DFT results

Crystal  Symmetry  Functional  Formation energy [eV atom⁻¹]
tetragonal ZnVLa2N  No. 123  r2SCAN meta-GGA  -0.76